{"formula": "SrAl2O4", "sg": "C2", "case": "electrons", "xc": "HSE06+SOC", "thermoelectric power at 600 K and a carrier density of 1e+18 cm⁻³ [uV/K]": -475, "thermoelectric power at 600 K and a carrier density of 1e+19 cm⁻³ [uV/K]": -280, "thermoelectric power at 600 K and a carrier density of 1e+20 cm⁻³ [uV/K]": -112}
{"formula": "Cu4HfTe4", "sg": "I-42m, tetragonal", "case": "at a temperature of 300 K", "xc": "r²SCAN+rVV10", "κL,a [W/(m K)]": 3.8, "κph ∥ b [W/(m K)]": 3.8, "phonon thermal conductivity parallel to c [W/(m K)]": 3.2}